Simulation summary

* Li2FeAlO4 (space group Pmn21): r²SCAN E_f -2.40 eV/atom
* SrSm2BeO5 (space group Pna21): HSE E_f -3.22 eV/atom
* CuCN (space group R3m): r²SCAN E_f 0.43 eV/atom [measured: CuCN (phase not stated): formation enthalpy 96.2 kJ/mol (298 K)]
* Ti2VFe4Al (space group R-3m): r²SCAN E_f -0.25 eV/atom
* KNb2Se4 (space group Pnnm): r2SCAN+rVV10 E_f -1.18 eV/atom
* Cr2B (space group Fddd): r²SCAN E_f -0.22 eV/atom
* NdTeI (space group Pmmn): GGA-PBE E_f -1.44 eV/atom
* Li7Sb2 (space group P-3m1): GGA-PBE E_f -0.54 eV/atom
* LiCaAs (space group Pnma): r2SCAN+rVV10 E_f -1.05 eV/atom
* half-Heusler TiNiSb: r²SCAN E_f -0.55 eV/atom
* RbGa3S5 (space group I212121): GGA-PBE E_f -0.84 eV/atom
* Sm2Rh7 (space group R-3m): GGA-PBE E_f -0.45 eV/atom